## amorphous SiO2 with 4.1 OH/nm², reaction O-H* + Ru(acac)3 → O-Ru(acac)2* + Hacac (Ru(acac)3 = tris(acetylacetonato)ruthenium) at a full inhibitor layer of acetic acid (bound by AcOH + OH* → C2H3O2* + H2O; 3.4 per nm²), less one molecule per cell,, 1.45 nm² cell, gas at 10 Pa
transition-state theory on optB88-vdW//r2SCAN+rVV10 results
remark: not checked against measurements; crowded by its periodic images; from a constrained structure, not a true saddle; one patch of a glass that a learned potential made; the slab has a lower form; the top may be a constrained point on the way into the layer; with estimated vibrations
Arrhenius Ea of the reaction from the adsorbed state at 250 °C: 1.75 eV
log10 of the first-order rate constant for reaction of the adsorbed species, in s⁻¹, at 250 °C: -6.4

## F_i in amorphous InGaZnO4 with a low mass density of 5.24 g/cm³, at a site where it rests at charge -1 as a fluoride ion, with F bonded to Ga at 2.11 Å, In at 2.17 Å, In at 2.25 Å, Fermi level at the conduction band minimum, against ½F2
HSE06 (relaxed in HSE06) results
remark: a learned potential made the glass; not checked against measurements; one site in one model
E_form, charge state -1: -2.87 eV